First-principles data

## CaNiCuP2 (I-4m2), (103) surface, no spin
DFT-r2SCAN results
surface formation energy: 0.84 J m⁻²

## Sc2GeO5(023) surface (C2/c)
DFT-r2SCAN results
surface formation energy: 1.17 J m⁻²

## Mn3Bi2Sb(10-16) surface (P63/mmc)
DFT-r2SCAN results
surface formation energy: 0.63 J m⁻²

## Al4GeSe3S(001) surface (P1)
r²SCAN+rVV10 results
surface formation energy: 0.79 J m⁻²

## LiGe2Br5(010) surface (Cm)
r²SCAN+rVV10 results
surface formation energy: 0.24 J m⁻²

## AgCuAl2S4 (I-42m), (103) surface
DFT-r2SCAN results
surface formation energy: 0.55 J m⁻²

## ordered Sn0.25Ge0.25Si0.5(100) surface (Pna21)
DFT-r2SCAN results
surface formation energy: 1.00 J m⁻²

## Fe3Rh(112) surface (I4/mmm)
DFT-r2SCAN results
surface formation energy: 2.27 J m⁻²

## AlSnAsO6 (P312), (2-1-12) surface
DFT-r2SCAN results
surface formation energy: 1.70 J m⁻²

## Ba3SiO(100) surface (I4/mcm)
DFT-r2SCAN results
surface formation energy: 0.47 J m⁻²

## BaSrMgIrO6(100) surface (F-43m)
DFT-r2SCAN results
remark: may be polar
surface formation energy: 1.31 J m⁻²

## Cs2HfGe2O6 (R-3m), (02-21) surface
r²SCAN+rVV10 results
surface formation energy: 1.27 J m⁻²

## K2TlP7 (Cc), (110) surface
r²SCAN+rVV10 results
remark: may be polar
surface formation energy: 0.35 J m⁻²

## (Se6)(Te3Se3) (R3), (11-23) face
r²SCAN+rVV10 results
surface formation energy: 0.22 J m⁻²

## boron carbide(11-1) surface (Cm)
DFT-r2SCAN results
remark: may be polar
surface formation energy: 3.52 J m⁻²

## LiPd2Be15 (P-6m2), (0001) surface
DFT-r2SCAN results
surface formation energy: 2.09 J m⁻²

## LiAl2B4N(0001) surface (R-3m)
DFT-r2SCAN results
surface formation energy: 1.05 J m⁻²

## AgBiTi2O6(011) surface (Pmc21)
r²SCAN+rVV10 results
remark: perhaps lowered by a distortion
surface formation energy: 1.18 J m⁻²

## ordered CdSb0.5As1.5(31-1) surface (C2)
r²SCAN+rVV10 results
surface formation energy: 0.63 J m⁻²

## Pb3ZnO4 (I-43m), (111) surface
DFT-r2SCAN results
remark: perhaps lowered by a distortion
surface formation energy: 0.30 J m⁻²

## Be13SnTe14 (P3m1), (11-21) surface
r²SCAN+rVV10 results
surface formation energy: 0.55 J m⁻²

## LiAuGe2Cl6 (R-3), (10-10) surface
DFT-r2SCAN results
surface formation energy: 0.04 J m⁻²

## BPH6 (R3), (12-32) surface
r²SCAN+rVV10 results
surface formation energy: 0.32 J m⁻²

## Ge2W2Mo3N4Te6S2(0001) surface (P3)
DFT-r2SCAN results
surface formation energy: 0.02 J m⁻²